DFT results

LDA gives ZnPtSi2 (P-3m1, #164) a near-Fermi-level density of states (DOS, window half-width ≈ 0.4 eV) of 0.371 states/eV per atom.
revPBE+D3(BJ) predicts that Ga6LaLi (P4/mmm, #123) has a near-Fermi-level density of states (DOS, window half-width ≈ 0.4 eV) of 0.400 states/eV per atom.
r²SCAN+SOC gives Sn4Cu3Pt (P2/m, #10) a near-Fermi-level density of states (DOS, window half-width ≈ 0.4 eV) of 0.347 states/eV per atom.
r²SCAN gives I substituting for S (4-fold site) in KCu4S3 (P4/mmm) (1 in 12) a near-Fermi-level density of states (DOS, window half-width ≈ 0.4 eV) of 0.415 states/eV per atom.
GGA-PBE gives a germanium substitutional on carbon (Ge_C) (site 1 of 4) in TiTa5C6 (Cmmm, #65) (16.7% Ge-doped) a near-Fermi-level density of states (DOS, window half-width ≈ 0.4 eV) of 0.325 states/eV per atom.
PBE+D3(BJ) predicts that a chlorine substitutional on selenium (Cl_Se) (next to 1 Nb and 2 W) in WNbS2Se2 (Pmm2, #25) (25% Cl-doped) (remark: doubtful) has a near-Fermi-level density of states (DOS, window half-width ≈ 0.4 eV) of 0.257 states/eV per atom.
GGA-PBEsol gives a molybdenum substitutional on titanium (Mo_Ti) in TiHf2C3 (P2/m, #10) (1 out of 4) a near-Fermi-level density of states (DOS, window half-width ≈ 0.4 eV) of 0.232 states/eV per atom.
r²SCAN+rVV10 predicts that Ti substituting for Zr in ZrBr3 (P63/mcm) (25% Ti) has a near-Fermi-level density of states (DOS, window half-width ≈ 0.4 eV) of 0.262 states/eV per atom and a spin polarisation in the vicinity of the Fermi level of 57.89 %.
GGA-PBEsol predicts that a neutral Si-on-W antisite in TaWSi4 (C2/m) (36-atom cell) has a near-Fermi-level density of states (DOS, window half-width ≈ 0.4 eV) of 0.234 states/eV per atom.
revPBE predicts that a magnesium substitutional on gold (Mg_Au) (next to 2 Ag, 6 Au and 4 Pd) in AgAu2Pd (P2/m, #10) (12.5% Mg-doped) has a near-Fermi-level density of states (DOS, window half-width ≈ 0.4 eV) of 0.287 states/eV per atom.
GGA-PBEsol gives NbTi4N5 (Immm, #71) a near-Fermi-level density of states (DOS, window half-width ≈ 0.4 eV) of 0.442 states/eV per atom.
GGA-PBE predicts that a gallium substitutional on silicon (Ga_Si) (next to 1 Mo, 5 Si and 4 W) in MoW2Si6 (Fmmm, #69) (1 out of 18) (remark: doubtful) has a near-Fermi-level density of states (DOS, window half-width ≈ 0.4 eV) of 0.168 states/eV per atom.